ωB97X-D3(BJ) gives IrCl(CO)3 + SiH3 → Ir(CO)3 + SiH3Cl (abstraction, gas phase) a length of the reacting Ir–Cl bond in the first reactant of 2.33 Å, a Mayer bond order of the reacting Ir-Cl bond in the first reactant of 0.75 and a Hirshfeld atomic charge on iridium in reactant 1 of 0.00 e.

ωB97X-D3(BJ) predicts that the pre-reactive complex in the gas-phase reaction of IrCl(CO)3 with HN(CH3)2 forming Ir(N(CH3)2)(CO)3 and HCl (spin singlet) has an Ir-Cl bond length (bond that breaks during the reaction) of 2.38 Å, a MBO of the Ir–Cl bond that breaks in the reaction of 0.67, a H-N bond length (bond that breaks during the reaction) of 1.02 Å, a MBO of the H–N bond that breaks in the reaction of 0.94, a distance between the Ir and N atoms that become bonded in the reaction of 2.34 Å and an iridium-nitrogen bond order from Mayer analysis for the bond that the reaction forms of 0.18.